Calculated properties

With r2SCAN on r2SCAN+rVV10 geometries, we obtain for a surface Ta atom (bonded to 10 Ta, and to C of the adsorbate; 0.1 Å above the adsorbate-free surface's top heavy atom; one of 3 alike) beside reacted InMe3 (split into CH3In (on Ta) and 2 × CH3 (on Ta)) on adsorbate-free Ta (110) facet (adsorbed at an areal density of 0.81/nm²) (remark: other products may be lower) a net Bader charge of the tantalum atom in the ground state of 0.19 e, a net Bader charge of the core-ionized tantalum atom, core-hole charge included of -0.53 e and a difference between the highest and lowest initial-state Ta 4f7/2 shifts of like atoms of 0.12 eV.